DFT results

Crystal  Symmetry  Case  Theory  Remark  Result
NiRb₂Cl₅  No. 107  (100) surface plane, 7.0 Å slab  LDA  doubtful: it includes the strain energy of another functional's geometry  surface energy σ 0.2 J/m2
Y2PtSi3  P6/mmm  Ge substituting for Si, 1 in 12  r2SCAN-L  -  electronic density of states near the Fermi level (within about 0.4 eV) 0.324 states/eV per atom